First-principles data

cubic Y2O3 (space group Ia-3), point defect Ir_Y, substitutional site 8a, coordination number 6 with O ligands, mean bond length at the site 2.28 Å
functional: r2SCAN
remark: the spin is unsure
unpaired electrons (charge +3): 3
unpaired electrons (charge +2): 2
unpaired electrons (charge +1): 1
unpaired electrons (charge 0): 0.0
unpaired electrons (charge -1): 1
unpaired electrons (charge -2): 0.0

gaseous GaClI2⁺, doublet, cation of: chlorodiiodogallium
functional: ωB97X-D3(BJ)
Ga-Cl distance: 2.056 Å
Ga-I distance (center to ligand): 2.472 Å
Cl-Ga-I angle: 138 degrees
I-Ga-I angle: 83 degrees

am-SiO2 with a surface OH concentration of 4.1 per nm², C atom (in C4H8O; bonded to 2 H and 2 C; C-C 1.52 Å) of reacted butanal (inserted into a surface Si-O bond), adsorbed at an areal density of 0.69/nm²
functional: PBEsol ΔSCF on r2SCAN+rVV10 geometries
remark: not checked against measurements; one small patch, and a learned potential made the glass; the surface is metastable, as it has a lower form; other products may be lower
core-level C 1s binding-energy shift (relative to C bonded to 2 H and 2 C in gaseous butanal, 1.52 and 1.52 Å from its heavy neighbours): -0.74 eV

La+Ta co-substituted Hf0.5Zr0.5O2 with the tetragonal P42/nmc structure (cation-site fractions: 12.5% La, 12.5% Ta), fully relaxed, single Hf12Zr12La4Ta4O64 SQS
functional: r2SCAN+rVV10
remark: not checked against measurements; the tetragonal cell is distorted, and is tetragonal only on average
shortest edge of the pseudocubic cell: 5.159 Å
middle edge of the pseudocubic cell: 5.173 Å
longest edge of the pseudocubic cell: 5.206 Å

an isolated pair of neutral Na and Hg atoms, lowest electronic state found, relative to the separate atoms
functional: scalar-relativistic MP2
remark: not checked against measurements
interaction energy (2 Å apart): 2.661 eV
interaction energy (2.2 Å apart): 1.320 eV
interaction energy (2.4 Å apart): 0.630 eV
interaction energy (2.6 Å apart): 0.278 eV
interaction energy (2.8 Å apart): 0.103 eV
interaction energy (3 Å apart): 0.017 eV

wurtzite ZnO (space group P6_3mc), H_i-H_i complex, charge 0, atom: Zn with 4 O at 1.94 to 2.02 Å, 2.0 Å from the defect
functional: r2SCAN
Bader charge of Zn (ground state): 1.28 e
change in the Bader charge of Zn (from the perfect crystal): 0.01 e

amorphous InGaZnO4 of low density (5.53 g/cm³), In atom (neighbours O at 2.05, 2.09, 2.16 and 2.21 Å; nearest metal Ga at 3.13 Å; 2.09 Å from the defect) at an O vacancy (charge +1; the missing O was bonded to 1 In, 1 Ga and 1 Zn; nearest metals Ga at 1.9 Å, In at 2.1 Å, Zn at 2.7 Å, Zn at 2.8 Å and Zn at 3.4 Å)
functional: HSE06 on r2SCAN geometries
remark: not checked against measurements; a learned potential made the glass; it may ionize in a larger cell; this method's Ga and In couplings were 30 to 70% too small in two measured radicals; the isotropic part lacks core polarization; this form is never the stable one in HSE06
isotropic ¹¹⁵In hyperfine coupling: 1033 MHz
principal ¹¹⁵In hyperfine value (smallest in size): 996 MHz
principal ¹¹⁵In hyperfine value (middle in size): 1000 MHz
principal ¹¹⁵In hyperfine value (largest in size): 1103 MHz

cubic Cu (space group Fm-3m), [010] step on the (100) surface, vicinal model: unreconstructed (301), single-height steps, terrace width = 5.3 Å
functional: PBEsol
lowering of the step energy by relaxation (per period): 51 meV
number of missing neighbours per period (within 3.03 Å, beyond the terraces'): 2
step period: 3.57 Å
step height: 1.78 Å

polar orthorhombic (Pca21) ZrO2, (001) film at +1% biaxial strain, uniform polarization reversal through the tetragonal structure
functional: r2SCAN
remark: the same calculation in r2SCAN+rVV10 missed its lab check; real films switch at far lower fields
intrinsic coercive field from the path's steepest slope (forward): 9.9 MV/cm
intrinsic coercive field from the path's steepest slope (backward): 9.8 MV/cm

4H-SiC (space group P63mc), vacancy of Si, 4H polytype, charge -2, spin 1, on the quasi-cubic site of Si, about Cs symmetry, nucleus: Si with 4 C at 1.83 to 1.90 Å, 1.83 Å from the atom with the most spin
functional: DD-PBE0 on HSE06 geometries
remark: not fully relaxed
net spin on the atom (in its Voronoi cell): 0.010 electrons

antipolar o-Hf0.5Zr0.5O2 (100) film (Pbca, freestanding, 6 cation layers thick), indexed with a = 10.0 Å, b = 5.2 Å, c = 5.1 Å, alternating Hf/Zr layers, coverage of 4 H2O per 27 Å² surface cell on each side
functional: r2SCAN+rVV10
remark: the same calculation in HSE06 missed its lab check; some molecules are loosely bound and turn easily; sensitive to the arrangement of H; the k-mesh can miss a band edge
ionisation energy (from the bulk band edge, mean of both faces): 7.94 eV

dissociation of NbCl4(NCO) into NbCl3(NCO) and Cl in the gas phase
functional: ωB97M-V//ωB97X-D3(BJ)
remark: not checked against measurements
bond dissociation energy at 0 K: 2.84 eV

elementary step cyclo[CH2CH2CH2CHCH]* → cyclo[CH2CH2CHCHCH]* + H* on the Al/Sc-terminated Al3Sc(111) surface
functional: optB88-vdW//rev-vdW-DF2
remark: the same calculation in rev-vdW-DF2 missed its lab check
activation barrier from the adsorbed reactant: 0.66 eV
energy of the transition state relative to the gas-phase reactant: -0.20 eV

Al/Rh-terminated RhAl(110) with an adlayer of F atoms, cell cross-section 1.01 nm^2
functional: rev-vdW-DF2
work function (7.9 per nm²): 6.68 eV
mean Bader charge per adsorbate (7.9 per nm²): -0.83 e

substitutional F on the O site in amorphous Ga-Zn-O (Ga:Zn = 5:1), O site, first coordination shell in the undefected structure: 3 Ga at 1.85, 1.86, 1.96 Å
functional: DD-PBE0
remark: a learned potential made the glass; not checked against measurements; one site in one model; may include the glass's own relaxation
transition level below conduction band (+1/-1): 0.37 eV

vapor-phase oxidative addition (OA) step Co(CO)2(NO) + NH3 → CoH(NH2)(CO)2(NO)
functional: r2SCAN-D4//ωB97X-D3(BJ)
remark: the same calculation in ωB97M-V missed its lab check on activation energies; spin-contaminated
activation enthalpy at 298 K (from separated reactants, singlet path): 97.1 kJ/mol